Computed values

Calculations on the (110) surface of CoRuTa2 (No. 123) (8.5 Å thin film) with PBE+rVV10L yield a work function of 4.53 eV.
With HSE, we obtain for a neutral vacancy on the tellurium sublattice (V(Te)) in a sheet of SeTeW (calculated in a cell of 36 atoms) (remark: doubtful) an ionization energy of 5.29 eV.